Calculated properties

formula; system; method; remark; result
a shorted capacitor of wurtzite AlN (0001) between Ni-ended NiSi2(001) electrodes; 8 cation planes thick, fluorite-type NiSi2 strained to fit the film, abrupt single-domain model, at the interface that the polarization points away from; r²SCAN+rVV10; "not checked against measurements; an electrode reconstructed"; "number of contacts per unit area between film N and electrode Si atoms 5.3 per nm²; shortest contact distance between film N and electrode Si atoms 1.78 Å; mean contact distance between the film's nitrogen and the electrode's silicon atoms 1.79 Å; number of contacts per unit area between film N and electrode Ni atoms 6.7 per nm²; shortest contact distance between film N and electrode Ni atoms 1.95 Å; mean contact distance between the film's nitrogen and the electrode's nickel atoms 1.99 Å"
shorted thin-film capacitor of wurtzite-structured Al0.67Sc0.33N(0001) with Si-terminated CoSi2(111) as top and bottom electrodes; 8 cation planes thick, ordered alloy with zigzag chains of the rarer cation, fluorite-type CoSi2 strained to fit the film, abrupt single-domain model, at the interface that the polarization points away from; r²SCAN+rVV10; "not checked against measurements; an electrode reconstructed"; "number of contacts per unit area between film N and electrode Si atoms 8.4 per nm²; shortest contact distance between film N and electrode Si atoms 1.79 Å; mean contact distance between the film's nitrogen and the electrode's silicon atoms 1.85 Å; number of contacts per unit area between film N and electrode Co atoms 2.4 per nm²; shortest contact distance between film N and electrode Co atoms 2.11 Å; mean contact distance between the film's nitrogen and the electrode's cobalt atoms 2.13 Å"
shorted thin-film capacitor of wurtzite-structured Al0.75Sc0.25N(0001) with Si-terminated CoSi2(111) as top and bottom electrodes; 8 cation planes thick, ordered alloy with zigzag chains of the rarer cation, fluorite-type CoSi2 strained to fit the film, abrupt single-domain model, at the interface that the polarization points away from; r²SCAN+rVV10; "not checked against measurements; an electrode reconstructed"; "number of contacts per unit area between film N and electrode Si atoms 8.4 per nm²; shortest contact distance between film N and electrode Si atoms 1.79 Å; mean contact distance between the film's nitrogen and the electrode's silicon atoms 1.83 Å; number of contacts per unit area between film N and electrode Co atoms 2.8 per nm²; shortest contact distance between film N and electrode Co atoms 2.11 Å; mean contact distance between the film's nitrogen and the electrode's cobalt atoms 2.11 Å"
wurtzite-phase GaN(0001) film with top and bottom MoSi2(110) electrodes shorted together; 8 cation planes thick, tetragonal MoSi2 strained to fit the film, single domain, at the interface that the polarization points away from; r²SCAN+rVV10; "not checked against measurements; the electrode is strained by up to 5.8%; an electrode reconstructed; an interface reacted"; "number of contacts per unit area between film N and electrode Si atoms 6.3 per nm²; shortest contact distance between film N and electrode Si atoms 1.79 Å; mean contact distance between the film's nitrogen and the electrode's silicon atoms 1.81 Å; number of contacts per unit area between film N and electrode Mo atoms 5.1 per nm²; shortest contact distance between film N and electrode Mo atoms 2.32 Å; mean contact distance between the film's nitrogen and the electrode's molybdenum atoms 2.34 Å"
a shorted capacitor of wurtzite GaN (0001) between WSi2(110) electrodes; 8 cation planes thick, tetragonal WSi2 strained to fit the film, abrupt single-domain model, at the interface that the polarization points away from; r²SCAN+rVV10; "not checked against measurements; the electrode is strained by up to 6.1%; an electrode reconstructed"; "number of contacts per unit area between film N and electrode Si atoms 6.3 per nm²; shortest contact distance between film N and electrode Si atoms 1.78 Å; mean contact distance between the film's nitrogen and the electrode's silicon atoms 1.81 Å; number of contacts per unit area between film N and electrode W atoms 5.1 per nm²; shortest contact distance between film N and electrode W atoms 2.29 Å; mean contact distance between the film's nitrogen and the electrode's tungsten atoms 2.30 Å"
a shorted capacitor of wurtzite AlN (0001) between Si-ended CoSi2(111) electrodes; 8 cation planes thick, fluorite-type CoSi2 strained to fit the film, abrupt single-domain model, at the interface that the polarization points away from; r²SCAN+rVV10; "not checked against measurements; an electrode reconstructed"; "number of contacts per unit area between film N and electrode Si atoms 9.0 per nm²; shortest contact distance between film N and electrode Si atoms 1.76 Å; mean contact distance between the film's nitrogen and the electrode's silicon atoms 1.79 Å"